DFT (PBEsol) predicts that a nanosheet of WZrS4 has a workfunction of 5.32 eV.

DFT (PBEsol) gives half-Heusler TiCoAs (space group #216) (under +4.5% shear between [001] and [110]) a calculated VBM–CBM gap of 1.17 eV.